Computed values

With TASK, we obtain for interstitial O near the interface of amorphous HfO2 on amorphous InGaZnO4 (1.4 Å into the amorphous InGaZnO4 from interface 1, bonded to 1 O at charge +2, bonded to 1 Ga + 3 Zn at charge -2) (remark: one site in one model; includes a wider rearrangement of the stack; the defect moves or rebonds away from this site; not converged with the cell's size; the same calculation in HSE06 missed its lab check) an effective correlation energy U (negative for negative-U behavior), charge state +1 of -1.28 eV. Calculations on interstitial H in the GeO2/Ge(001) interface region (1.7 Å into the amorphous GeO2 from interface 1, bonded to 1 O at charge +1, bonded to 1 H at charge -1) with HISS (remark: one site in one model; its rebonding leaves an atom further out short of a bond; the defect moves or rebonds away from this site; the H stays a proton, with its electrons on the stack's own atoms; its depth differs with its charge; the same calculation in HSE06 missed its lab check) yield an effective correlation energy U (negative for negative-U behavior), charge state 0 of -0.66 eV. Calculations on N_O in amorphous In-Ga-Zn-O (In:Ga:Zn = 4:2:3) (at an O site originally bonded to In at 2.05 Å, In at 2.10 Å, In at 2.11 Å) with DD-PBE0 (remark: a learned potential made the glass; not checked against measurements, and a related check on crystals missed; a single hole may be bound too weakly; one site in one model) yield a U_eff of 1.04 eV. Calculations on O at an interstitial site in amorphous In-Ga-Zn oxide (In:Ga:Zn = 3:2:1 at. ratio) (at a site where it rests at charge 0 as a peroxide ion, with O bonded to Ga at 1.86 Å, In at 2.18 Å, and O bonded to Ga at 2.16 Å, In at 2.17 Å) with HISS (remark: a learned potential made the glass; not checked against measurements, and a related check on crystals missed; a single hole may be bound too weakly; one site in one model; includes a lasting rearrangement of the glass) yield a U_eff of -0.96 eV. With HSE06 (relaxed in HSE06), we obtain for the N_O defect in a-In-Ga-O (In/Ga = 3/1) (at an O site originally bonded to In at 2.15 Å, In at 2.16 Å, In at 2.17 Å, In at 2.21 Å) (remark: a learned potential made the glass; not checked against measurements, and a related check on crystals missed; one site in one model; includes a lasting rearrangement of the glass) a U_eff of -0.31 eV. Calculations on O_i in a melt-quenched a-InGaZnO4 model, dT/dt = -270 K/ps during the quench (at a site where it rests at charge 0 as a peroxide ion, with O bonded to Ga at 2.05 Å, and O bonded to Zn at 1.98 Å, In at 2.28 Å, In at 2.29 Å) with DD-PBE0 (remark: a learned potential made the glass; not checked against measurements, and a related check on crystals missed; a single hole may be bound too weakly; one site in one model; includes a lasting rearrangement of the glass; a lower form of another sort isn't counted) yield a U_eff of -0.70 eV. With HSE, we obtain for interstitial H near the interface of nitrided SiO2 on 4H-SiC(11-20) (1.5 Å into the 4H-SiC from interface 2, bonded to 1 N at charge +1, bonded to 2 Si at charge -1) (remark: one site in one model; its depth differs with its charge; this method missed its lab check) an effective correlation energy U (negative for negative-U behavior), charge state 0 of -0.04 eV. With r²SCAN, we obtain for N_O in amorphous In-Ga-Zn-O (In:Ga:Zn = 3:1:2) (at an O site originally bonded to Ga at 1.88 Å, Zn at 2.01 Å, In at 2.10 Å, In at 2.16 Å) (remark: a learned potential made the glass; not checked against measurements, and a related check on crystals missed; a single hole may be bound too weakly; one site in one model; may include the glass's own relaxation) a U_eff of -0.65 eV. Calculations on the N_O defect in amorphous Ga2O3 (at an O site originally bonded to Ga at 1.82 Å, Ga at 1.91 Å, Ga at 1.95 Å) with r²SCAN (remark: a learned potential made the glass; not checked against measurements, and a related check on crystals missed; a single hole may be bound too weakly; one site in one model) yield a U_eff of 0.69 eV. With r²SCAN, we obtain for hydrogen at an interstitial site near the junction of monoclinic-phase ZrO2(001) and amorphous SiO2 (4.7 Å into the monoclinic ZrO2 from interface 1, bonded to 1 O at charge +1, bonded to 3 Zr at charge -1) (remark: one site in one model; the H stays a proton, with its electrons on the stack's own atoms; the same calculation in HSE06 missed its lab check) an effective correlation energy U (negative for negative-U behavior), charge state 0 of -1.81 eV. Calculations on an In dangling-bond defect (two In–P back bonds, one In–O) in the interfacial region of Al2O3 on In-terminated InP(001) (0.4 Å into the InP from interface 1, the upper cation-terminated (001) face of InP against Al2O3) with r²SCAN (remark: one site in one model; includes a wider rearrangement of the stack; the same calculation in HSE06 failed its lab check on Si and SiC) yield an effective correlation energy U (negative for negative-U behavior), charge state 0 of 0.18 eV. Calculations on O interstitial in amorphous Ga-Zn-O (Ga:Zn = 1:1) (at a site where it rests at charge 0 as a peroxide ion, with O bonded to Ga at 1.88 Å, Zn at 1.99 Å, and O bonded to Zn at 1.98 Å, Zn at 1.98 Å) with HISS (remark: a learned potential made the glass; not checked against measurements, and a related check on crystals missed; a single hole may be bound too weakly; one site in one model) yield a U_eff of -0.71 eV. Calculations on an O vacancy near the interface of amorphous Al2O3 on amorphous InGaZnO4 (3.1 Å into the amorphous Al2O3 from interface 2, at a site bonded to 3 Al) with HSE (remark: one site in one model; not converged with the cell's size; a lower structure may be missing; this method missed its lab check) yield an effective correlation energy U (negative for negative-U behavior), charge state +1 of -0.66 eV. With HISS, we obtain for a Si dangling bond (backed by three O) near the interface of nitrided SiO2 on Si0.75Ge0.25(110) strained to Si (6.1 Å into the amorphous SiO2 from interface 1) (remark: one site in one model; the same calculation in HSE06 missed its lab check) an effective correlation energy U (negative for negative-U behavior), charge state 0 of 1.96 eV. With DD-PBE0, we obtain for interstitial O in amorphous Ga-Zn oxide (Ga:Zn = 2:1) (at a site where it rests at charge 0 as a peroxide ion, with O bonded to Ga at 2.04 Å, Ga at 2.21 Å, and O bonded to Zn at 1.94 Å, Ga at 2.03 Å) (remark: a learned potential made the glass; not checked against measurements, and a related check on crystals missed; a single hole may be bound too weakly; one site in one model) a U_eff of -0.48 eV. Calculations on a Si dangling bond (backed by three Si, a centre of the Pb family) near the interface of HfO2/SiO2 on a Si(110) substrate (0.9 Å into the Si from interface 4, the lower (110) face of Si against SiO2) with TASK (remark: one site in one model; the same calculation in HSE06 failed its lab check) yield an effective correlation energy U (negative for negative-U behavior), charge state 0 of 0.93 eV.